Simulation summary

Calculations on a single Mo adatom on Cu(111) with Cr in a quarter of its top layer with transition-state theory on PBEsol (remark: not checked against measurements; the search for paths was incomplete; a saddle lies slightly off the traced path; a lower route may have been missed; functionals disagree on its spin; the added element's arrangement is assumed; the prefactor is assumed, and may be tenfold off) yield a rate per path of the adatom exchange mechanism with a surface-layer atom at 25 °C of 3.5e-12 s⁻¹, a rate per path of the adatom exchange mechanism with a surface-layer atom at 100 °C of 2.1e-07 s⁻¹, a rate per path of the adatom exchange mechanism with a surface-layer atom at 250 °C of 0.060 s⁻¹ and a rate per path of the adatom exchange mechanism with a surface-layer atom at 400 °C of 63 s⁻¹. With transition-state theory on RPBE with r²SCAN+rVV10's prefactor, we obtain for an adsorbed Mn monomer on Au(111) stretched biaxially by 3% (remark: not checked against measurements; the prefactor is assumed, and may be tenfold off; only a scale, as the barrier is under 3 kT) a rate per path of the adatom exchange mechanism with a surface-layer atom at 25 °C of 5.8e+11 s⁻¹, a rate per path of the adatom exchange mechanism with a surface-layer atom at 100 °C of 8.1e+11 s⁻¹, a rate per path of the adatom exchange mechanism with a surface-layer atom at 250 °C of 1.2e+12 s⁻¹ and a rate per path of the adatom exchange mechanism with a surface-layer atom at 400 °C of 1.5e+12 s⁻¹. With transition-state theory on r²SCAN+rVV10, we obtain for an Al self-adatom on Al(111) with 25 at.% Pd in the outermost layer (remark: not checked against measurements; a lower route may have been missed; the added element's arrangement is assumed; the prefactor is assumed, and may be tenfold off) a rate per path of the adatom exchange mechanism with a surface-layer atom at 25 °C of 800000 s⁻¹, a rate per path of the adatom exchange mechanism with a surface-layer atom at 100 °C of 2e+07 s⁻¹, a rate per path of the adatom exchange mechanism with a surface-layer atom at 250 °C of 7.9e+08 s⁻¹ and a rate per path of the adatom exchange mechanism with a surface-layer atom at 400 °C of 6.1e+09 s⁻¹. With transition-state theory on RPBE with r²SCAN+rVV10's prefactor, we obtain for a lone W adatom on the Mg-alloyed Ta(110) surface, with Mg in 25% of top-layer sites (remark: not checked against measurements; the adatom is metastable, as it's lower once it enters or rearranges the surface; the added element's arrangement is assumed; the prefactor is assumed, and may be tenfold off) a rate per path of the adatom exchange mechanism with a surface-layer atom at 25 °C of 0.020 s⁻¹, a rate per path of the adatom exchange mechanism with a surface-layer atom at 100 °C of 15 s⁻¹, a rate per path of the adatom exchange mechanism with a surface-layer atom at 250 °C of 27000 s⁻¹ and a rate per path of the adatom exchange mechanism with a surface-layer atom at 400 °C of 1.8e+06 s⁻¹.